Within r²SCAN+rVV10, the reaction CoCp(CO)2 → Co(C5H5)(CO)* + CO* (CoCp(CO)2 = dicarbonyl(cyclopentadienyl)cobalt) at a full inhibitor layer of aniline (bound by aniline → C6H6N* + ½ H2; 2.0 per nm²) on bare Co(0001) (1.47 nm² cell) (remark: the inhibitors move aside, over an unknown barrier) is found to have a shorter of the two Co-C distances involved in the reaction at the transition state of 1.88 Å, a longer of the two Co-C distances involved in the reaction at the transition state of 2.33 Å and an interatomic distance of the reacting Co–Co pair in the TS geometry of 2.40 Å. The reaction Co(CO)3(NO) → Co(CO)2(NO)* + CO* at a full inhibitor layer of aniline (bound by aniline → C6H6N* + ½ H2; 5.4 per nm²) on clean (111) surface of copper (A = 1.48 nm² per cell) was studied in r²SCAN+rVV10 (remark: a surface atom is drawn up, over an unknown barrier; an unconfirmed saddle), where its dTS(Co–C), reacting atoms equals 2.95 Å and its dTS(C–Cu), reacting atoms equals 1.83 Å.